Calculations on a C vacancy defect (VC) in monoclinic C8H8O2 in P21/c, no. 14 (at (0.16, 0.02, 0.38) on a 4e lattice site) with r2SCAN+rVV10 with HSE06 band edges yield a (+/0) level relative to the valence band maximum of 0.19 eV and a (+/0) level's depth below the conduction band minimum of 3.50 eV. Calculations on stannite Ag2CdGeSe4 with r2SCAN+rVV10 yield a formation energy per atom of -0.34 eV per atom. Calculations on monoclinic vanadium(III) sulfide (V2S3) in P21/m, no. 11 with DFT-r2SCAN yield a theoretical minimum direct band gap of 0.22 eV. With DFT-r2SCAN, we obtain for the (211) surface plane of bcc tantalum (top layer Ta, then Ta) a surface energy of 2.94 J m-2. In the lab, Ta (bcc, Im-3m) shows a mean surface energy of 2.8 J/m². With r2SCAN with HSE06 band edges, we obtain for a H interstitial (H_i) in orthorhombic barium sulfate (BaSO4) in Pnma, no. 62 (in the growth limit that most favours this defect) a formation energy (EF = Eg/2) of 2.11 eV. With DFT-r2SCAN, we obtain for the (101) surface plane of tetragonal Hf2Zn in I4/mmm, no. 139 (top layer half a layer of Zn, then Hf) a work function Φ of 3.94 eV. Calculations on a disordered solid solution of Ca2Ge0.875Si0.125O4 in Pnma, no. 62 with DFT-HSE06 yield a theoretical bandgap of 5.47 eV. Calculations on the (100) surface plane of orthorhombic Ti2VIr in Ama2, no. 40 (top layer half a layer of Ti, then TiVIr) with DFT-r2SCAN yield a half the trace of the surface stress tensor (tensile positive) of 1.8 N/m.